DFT results

non-crystalline In-Ga oxide of metal composition In:Ga = 1:2, O atom (bonded to 2 In and 1 Ga; 3.89 Å from the defect) at interstitial H (charge -1; as H on metal; nearest metals Ga at 1.8 Å, In at 2.0 Å, In at 2.7 Å, Ga at 3.2 Å and In at 3.4 Å) by HSE06 on r2SCAN geometries (remark: such values missed their lab check; a learned potential made the glass; usually not the lowest form at this charge) => quadrupole coupling C_Q of ¹⁷O 6.34 MHz
a-InGaZnO (In:Ga:Zn = 1:1:2), Ga atom (with a share of the trapped electrons; neighbours O at 1.87, 1.90 and 1.90 Å; nearest metal Zn at 2.42 Å; 1.63 Å from the defect) at an O vacancy with one H 3.4 Å away (charge -1; as H on metal; the missing O was bonded to 1 Ga and 3 Zn; the metals nearest to the vacant site are Zn at 1.5 Å, Ga at 1.6 Å, Zn at 2.8 Å, Zn at 3.3 Å and Zn at 3.4 Å) by HSE06 ΔSCF on r2SCAN geometries (remark: not checked against measurements; a learned potential made the glass; metals trap two of the electrons, and in HSE06 such forms are almost never as stable as charge +1; without the cell's charged background, about 0.2 eV higher per unit of positive charge) => core-level Ga 2p binding-energy shift (relative to its element's mean in the defect-free film) -0.80 eV
Al7BN8 (Cm), Ba(Al), an ordered alloy, on the 4b site with 4 N neighbours at a mean 1.90 Å by hybrid DFT (HSE06) => distance from the Ba atom to its nearest neighbour, N (charge +3) 2.41 Å, displacement of the Ba atom from the lattice site (charge +3) 0.83 Å, distance from the Ba atom to its nearest neighbour, N (charge +2) 2.41 Å, displacement of the Ba atom from the lattice site (charge +2) 0.81 Å, distance from the Ba atom to its nearest neighbour, N (charge 0) 2.33 Å, displacement of the Ba atom from the lattice site (charge 0) 0.26 Å
ZrHfO4 (Pc), La(Hf)–Al(Zr), polar orthorhombic phase, Hf and Zr in alternate (001) planes, charge -1, spin 1/2, about C1 symmetry, nucleus: O with 1 Al at 1.88 Å, 1 Hf at 2.11 Å, 1 O at 2.11 Å and 1 La at 2.49 Å, with the most spin by r2SCAN on HSE06 geometries (remark: this charge is never the stable one) => quadrupole coupling eQVzz/h of ¹⁷O -6.98 MHz, net spin on the atom (in its Voronoi cell) 0.466 electrons
GaP, Sn(P), charge 0, spin 1/2, about C1 symmetry by PBEsol on HSE06 geometries => net spin on all the Ga atoms 0.30 electrons, net spin on all the P atoms 0.49 electrons, net spin on all the Sn atoms 0.21 electrons
a Ge dangling bond (backed by two Si and one Ge) near the interface of SiO2 on relaxed Si0.75Ge0.25(001), 0.9 Å into the Si0.75Ge0.25 from interface 1, total charge 0, reaction: Ge• + HF → Ge-F + H by HISS + transition-state theory with a kT/h prefactor (remark: one path at one site in one model; the released atom ends up bonded, not free; not checked against measurements) => log10 of the zero-point-corrected forward rate per second (at 125 °C) -4.1, log10 of the zero-point-corrected forward rate per second (at 400 °C) 3.1
hydroxyl-covered (0001) face of alpha-Al2O3 bearing 15.3 bridged OH groups per square nanometre, In atom (in CH3In; bonded to C, and to 3 O of the surface) of the adsorbed product of the step O-H* + O-InMe2* → (O)2InMe* + CH4 (earlier: InMe3 binds at O-H and loses Me as CH4), coverage 0.73 per nm² by HSE06 ΔSCF on r2SCAN+rVV10 geometries (remark: its lab check passed, but had no case like this; its calibration, in a metal, may not carry over; the product may have lower forms) => core-level In 3d5/2 binding energy (from the vacuum level of the adsorbate-free surface, calibrated to one measured line) 448.60 eV
single Co adatom on Ta(110) with 0.25 ML Ag substituted into the top layer by transition-state theory on RPBE with r2SCAN+rVV10's prefactor (remark: not checked against measurements; functionals disagree on its spin; the added element's arrangement is assumed; the prefactor is assumed, and may be tenfold off) => rate per path of exchange with a surface atom (25 °C) 86 s⁻¹, rate per path of exchange with a surface atom (100 °C) 11000 s⁻¹, rate per path of exchange with a surface atom (250 °C) 2.9e+06 s⁻¹, rate per path of exchange with a surface atom (400 °C) 6.3e+07 s⁻¹
bare La2O3(0001) in its hexagonal polymorph, ordered monolayer of the thiol C18H38S (R-SH → RS* + H*, R = octadecyl, H* on a surface anion), 2.99 molecules per nm², 2 per cell by rev-vdW-DF2 (remark: includes a rearrangement of the surface) => number of gauche bonds in the tails 0 per cell, mean number of bonds to the surface 2.5 per molecule, mean bond length from the molecule's S to the surface's La 3.08 Å
Al2O3 on Si(001), Al atom (bonded to 4 O at 1.82 to 2.04 Å and 1 Al at 2.78 Å; 1.6 Å from the defect's centre; 2.5 Å into the amorphous Al2O3 from the interface) at an O vacancy (charge 0; 2.8 Å into the amorphous Al2O3 from the interface) in a stack by HSE06 ΔSCF (remark: atoms' shifts narrowly missed their lab check; one small model of the interface; the frozen core made Al's shifts 12% off in test molecules) => core-level Al 2p binding-energy shift (relative to the same atom without the defect) -0.41 eV
GaN(10-10) with one NH2 on each surface Ga atom and one H on each surface N atom, Cl atom (bonded to Mo; Cl-Mo 2.56 Å) of intact adsorbed MoO2Cl2, coverage 1.01 per nm² by r2SCAN ΔSCF on r2SCAN+rVV10 geometries (remark: its lab check passed, but had no case like this) => core-level Cl 2p3/2 binding energy (from the vacuum level of the adsorbate-free surface, calibrated to one measured line) 202.09 eV
dissociation of adsorbed (CH3)3CNH2 into adsorbed CH3C(CH2)(CH3)NH2 and H on CH2CHCH2-precovered Ir(111) (2.9 CH2CHCH2 per nm²), 1.03 nm² cell by RPBE//rev-vdW-DF2 => energy of the transition state less that on the clean surface, both relative to the gas 1.34 eV
F-43m GaSb containing 2.7×10²⁰ cm⁻³ of Si_Ga defects (1.56% of Ga sites), periodic array of neutral dopants, at the undoped r2SCAN+rVV10 lattice, no spin-orbit coupling by TASK on r2SCAN geometries (remark: the same calculation in HSE06 missed its lab check) => rise of the absorption edge (undoped host with as many electrons in rigid bands) 0.464 eV, optical effective mass (undoped host with as many electrons in rigid bands) 0.160 m_e, unscreened plasma energy (undoped host with as many electrons in rigid bands) 1.54 eV
NiSi2 (Fm-3m), Ag on Ni's site, rich limits set by the pure elements or spontaneous vacancies, ignoring other compounds by RPBE on r2SCAN geometries (remark: not checked against measurements) => solution energy (Ni-rich, Ag from bulk Ag) 3.37 eV, solution energy (Si-rich, Ag from bulk Ag) 2.43 eV
β-Si3N4(0001) surface terminated with 6.0 NH2 and 6.0 NH per nm², band of the N-H stretch of NH bonded to two Si (one mode per cell) at the reacting site after the step N-H* + B2H6 → N-B2H5* + H2, 1.5 nm² cell by rev-vdW-DF2 (remark: the product may have lower forms) => mean length of the stretching bonds 1.023 Å
Q³ α-cristobalite SiO2(101) surface (4.9 SiOH nm⁻²), band of the Mo-O stretch of O bonded to Mo (one mode per cell) at the reacting site after the step O-MoOCl3* + NH3 → O-MoOCl2(NH2)* + HCl (earlier: MoOCl4 binds at O-H and loses Cl as HCl), 1.6 nm² cell by rev-vdW-DF2 (remark: such values missed their lab check in r2SCAN+rVV10; the product may have lower forms) => harmonic wavenumber 1029 cm-1